{"formula": "Y2Ni3TiGe4", "sg": "C222, no. 21", "case": "gallium substitutional on germanium (Ga_Ge) (site 1 of 3), 1 out of 12", "xc": "LDA", "electronic DOS in a window of about ±0.4 eV centered on the Fermi energy [states/eV per atom]": 0.537}
{"formula": "Bi3Se3O", "sg": "P63/m, no. 176", "case": "neutral selenium vacancy (V_Se), 28 atoms/cell", "xc": "r²SCAN", "electronic DOS in a window of about ±0.4 eV centered on the Fermi energy [states/eV per atom]": 0.264}
{"formula": "TaW5", "sg": "C2/m, no. 12", "xc": "r2SCAN+SOC", "electronic DOS in a window of about ±0.4 eV centered on the Fermi energy [states/eV per atom]": 0.359}
{"formula": "MnAl", "sg": "Pm-3m, no. 221", "case": "tungsten substitutional on aluminum (W_Al), 25% W doping", "xc": "vdW-DF", "electronic DOS in a window of about ±0.4 eV centered on the Fermi energy [states/eV per atom]": 0.850, "DOS spin polarization near EF [%]": -76.87, "total spin magnetic moment of the cell [μ_B]": 5, "max. atomic spin moment ms [μ_B]": 1.398}
{"formula": "Cu4Rh2Al9", "sg": "R3, no. 146", "xc": "PBEsol", "electronic DOS in a window of about ±0.4 eV centered on the Fermi energy [states/eV per atom]": 0.230, "enthalpy of mixing ΔH_mix from the P-3m1 end members Cu2Al3 and Rh2Al3 [meV per atom]": -87.52}
{"formula": "Ge2SbS3", "sg": "P-1, no. 2", "case": "tellurium substitutional on antimony (Te_Sb), 1 out of 6", "xc": "HISS", "electronic DOS in a window of about ±0.4 eV centered on the Fermi energy [states/eV per atom]": 0.146}
{"formula": "Pt6GaGe", "sg": "I-42m, no. 121", "case": "neutral gallium-on-germanium antisite defect (Ga_Ge), 32 atoms/cell", "xc": "r²SCAN", "electronic DOS in a window of about ±0.4 eV centered on the Fermi energy [states/eV per atom]": 0.480}
{"formula": "Cu3AsS4", "sg": "P-43m, no. 215", "case": "boron substitutional on arsenic (B_As), 1 out of 4", "xc": "r2SCAN+SOC", "electronic DOS in a window of about ±0.4 eV centered on the Fermi energy [states/eV per atom]": 0.447}